Simulation summary

crystal, system, method, remark, energy relative to the polar form [meV per 4-atom cell]
"SnS-type single-layer SiGeSeTe (top sublayer Si + Se, bottom sublayer Ge + Te)", "most stable candidate from a 2x2 search, polar-phase cell, SG P1", r2SCAN+rVV10, "not checked against measurements; the gap closes away from the polar form, so it's sensitive to the k-mesh; only roughly relaxed, and may have returned to the polar or another known form", -154.00
"monolayer SnSiTe2 in the SnS structure, Si and Te on top, Sn and Te at the bottom", "undisplaced configuration, polar-phase lattice constants", r2SCAN+rVV10, not checked against measurements, 240.86
an SnS-type monolayer of GeTe, "in a form with the polar displacement along the diagonal, on its own relaxed lattice", DFT-LDA, "not checked against measurements; the gap closes, so it's sensitive to the k-mesh", 2.59
"monolayer PbGeTe2 in the SnS structure, Ge and Te on top, Pb and Te at the bottom", "in a form that is relaxed from a start with the two planes slid opposite ways, and the metals close together between the chalcogens, on the polar form's lattice", DFT-LDA, not checked against measurements, 224.11